r2SCAN run on anatase TiO2 in I41/amd, Ar migration by the interstitial mechanism, path: the lowest for long-range travel, charge 0 (remark: a rival form or path lies close; it may have changed its form; not checked against measurements) finished: activation energy for migration under hydrostatic strain, volume change +1.5% = 0.502 eV, activation energy for migration under +2% biaxial strain in the (001) plane = 0.621 eV